At the ωB97M-V//PBE0-D3(BJ) level, the gas-phase reaction Cu(triaz) → Cu + triaz (triaz: 1,3-diisopropyltriazenido) (remark: not checked against measurements) shows a BDE_298 of 267.4 kJ mol⁻¹, a reaction Gibbs free energy at 298 K and 1 bar of 227 kJ mol⁻¹, a reaction Gibbs free energy at 500 K and 1 bar of 197 kJ mol⁻¹ and a reaction Gibbs free energy at 700 K and 1 bar of 168 kJ mol⁻¹. According to RPBE on rescaled rev-vdW-DF2 geometries, one Br-for-Si substitution 0.4 Å deep in ZrSi₂(021) with Si termination (axes c < a < b) (remark: the same calculation in rev-vdW-DF2 missed its lab check on pure metals) has an E_f(Br_Si) vs. HBr(g) − 0.5 H₂(g) and solid Si of -0.87 eV and an energy of the impurity at this site relative to the same kind of site 5.3 Å deep (negative means more stable here) of -3.17 eV. At the ωB97X-D3(BJ) level, the product complex (PC) for HfF₄ + HCl → HfClF₃ + HF (protolysis, gas phase) (singlet) shows a Hf-F internuclear distance for the bond broken in going from reactants to products of 2.43 Å, a Hf-F MBO (bond broken on reaction) of 0.21, a H-Cl internuclear distance for the bond broken in going from reactants to products of 2.30 Å, a H-Cl MBO (bond broken on reaction) of 0.07, a Hf–Cl distance (bond formed in the reaction) of 2.40 Å and a Hf–Cl Mayer BO (bond made in the reaction) of 0.90. At the HSE06 on r2SCAN geometries level, an O atom (neighbours Ga at 1.81 Å (which has 4 O), Zn at 1.93 Å (3 O), Zn at 2.00 Å (5 O); 2.7 Å from the defect) at interstitial H (charge 0; as H on metal; nearest metals Zn at 1.6 Å, Zn at 1.7 Å, Zn at 2.6 Å, Zn at 2.7 Å and Ga at 3.3 Å) in amorphous gallium zinc oxide with an atomic Ga:Zn ratio of 1:5 (remark: a learned potential made the glass; the structure isn't a minimum in HSE06; this form is never the stable one in HSE06) shows a s-channel spin population in the atom's projector augmented-wave sphere of 0.003 electrons and an α minus β p-electron population in the atom's PAW sphere of 0.111 electrons. According to PBE0-D3(BJ)//ωB97X-D3(BJ), the gas-phase formation of TaBr₄Cl and Al(CH₃)₂Br from TaBr₅ and Al(CH₃)₂Cl via ligand exchange (remark: not checked against measurements) has a H(products) − H(reactants) at 298 K of -1.9 kJ mol⁻¹. At the ωB97X-D3(BJ) level, gaseous AlF3⁻ (doublet, anion of: aluminium trifluoride) shows a ZPVE of 0.178 eV. At the rev-vdW-DF2//r2SCAN+rVV10 level, an inhibitor layer of FC6H4NH2 (bound by FC6H4NH2 → C6H5NF* + ½ H2) on bare W(110) slab (1.48 nm² cell) (remark: r2SCAN+rVV10 missed its lab check on layers' densities and losses) shows a reaction energy per molecule for raising the grafting density from 0 to 0.7 nm⁻² of -2.66 eV, a reaction energy per molecule for raising the grafting density from 0.7 to 1.3 nm⁻² of -2.92 eV, a reaction energy per molecule for raising the grafting density from 1.3 to 2 nm⁻² of -1.76 eV, a reaction energy per molecule for raising the grafting density from 2 to 2.7 nm⁻² of -2.02 eV and a reaction energy per molecule for raising the grafting density from 2.7 to 3.4 nm⁻² of -0.05 eV. According to PBEsol on HSE06 geometries, the mean line of the regular O atoms inside the amorphous ZrO2 in a stack of ZrO₂ on SiO₂/Si(001) (remark: one small model of the interface) has a spread (standard deviation) of initial-state 1s core-level shifts among oxygen atoms of 0.20 eV. At the harmonic transition-state theory on r2SCAN+rVV10//rev-vdW-DF2 level, the reaction CH3C(CH2)NCH* → CH3C(CH)NCH* + H* on Si-terminated CoSi2(111) (remark: the same calculation in rev-vdW-DF2 missed its lab check on barriers) shows a log10 of the forward rate constant in s⁻¹ at 200 °C of 10.2, a log10 of the forward rate constant in s⁻¹ at 300 °C of 10.6, a log10 of the forward rate constant in s⁻¹ at 400 °C of 10.9 and a 300 °C reverse rate constant per site at unit coverages, log10(k/s⁻¹) of 8.0. At the r2SCAN+rVV10 level, Ti-doped Pbcn HfO₂ (6.25 cat.% Ti) (clamped to the polar phase's (001) plane at -1% biaxial strain, in its own lowest orientation, one quasi-random Hf30Ti2O64 cell) (remark: not checked against measurements) shows a min(apc, bpc, cpc) of 4.949 Å, an intermediate pseudo-cubic cell parameter of 5.170 Å and a longest cell edge in the pseudocubic setting of 5.649 Å. At the r2SCAN+rVV10 level, the reaction O-H* + Si(OEt)4 → O-Si(OEt)3* + EtOH (first ligand exchange) on α-cristobalite SiO2(101) with 4.9 single silanols per nm² (1.63 nm² cell) shows a d(H–O) at the TS (bond formed) of 1.12 Å, a d(Si–O) at the TS (bond formed) of 2.06 Å, a TS bond length of the O–H bond that is cleaved of 1.30 Å, a TS bond length of the Si–O bond that is cleaved of 1.79 Å and a lower bound on the imaginary mode frequency at the first-order saddle point of 693 cm⁻¹. At the r²SCAN level, C on B's site in BN (space group F-43m) (in its lowest form at each charge) (remark: not checked against measurements) shows an ε(+1/-1) − Ev of 4.53 eV, a pressure dependence of the (+1/-1) level above EV, d(ET − EV)/dP of 15 meV/GPa and a pressure derivative of the (+1/-1) level depth below the conduction-band minimum of -11 meV/GPa. At the RPA@PBEsol//r2SCAN+rVV10 level, AlMe3 adsorbed on Ru(0001), with a quarter layer of O in hcp hollows (2×2) (coverage 0.99 per nm², intact) (remark: not checked against measurements; partly dissociated, with a bond stretched by over 18%; counts from the monomer, though the vapour can be largely dimers; at best metastable, as a reacted form is lower in r2SCAN+rVV10) shows an Ead (negative values indicate attraction to the surface) of -1.37 eV. According to PBE0-D3(BJ)//ωB97X-D3(BJ), the entrance-channel complex of the gas-phase NbF₅ + Al(C₂H₅)₃ → Nb(C₂H₅)F₄ + Al(C₂H₅)₂F exchange reaction (singlet) (remark: not checked against measurements) has a H − H(separated reactants) at 298 K of -36.1 kJ mol⁻¹. At the optB88-vdW//r2SCAN+rVV10 level, the reaction O-[C4H12NSi]* + Hf(NMe2)4 → O-Hf(NMe2)3* + [C4H12NSi]NMe2* (Hf(NMe2)4 = tetrakis(dimethylamido)hafnium) at a full inhibitor layer of bis(dimethylamino)dimethylsilane (bound by SiMe2(NMe2)2 + H* → SiC4H12N* + C2H7N; 2.0 per nm²) on amorphous TiO₂ film surface with an areal OH density of 4.1/nm² (1.46 nm² cell) (remark: not checked against measurements; from a constrained structure, not a true saddle; one patch of a glass that a learned potential made; the true top may be higher) shows a transition-state level, with the zero of energy at the separated reactants of -0.09 eV and a ΔE‡ (from the adsorbed state) of 1.08 eV. According to r²SCAN, an O atom (bonded to 3 Ga at 1.85 to 1.94 Å) in amorphous In-Ga oxide (In:Ga = 1:5) (defect-free, quenched sample 1) (remark: such values missed their lab check; a learned potential made the glass) has a ¹⁷O NMR quadrupolar coupling parameter C_Q of 4.68 MHz and an electric-field-gradient (EFG) asymmetry η of 0.06.